DFT results

Ni₂Cu₃ intermetallic (R-3m), under uniaxial strain of +2% in the [0001] direction / MACE-MPA-0 (machine-learned potential) / ΔE vs. the undeformed cell 3.511 meV atom⁻¹ / stress along the uniaxial loading direction (positive for tension) 4.872 GPa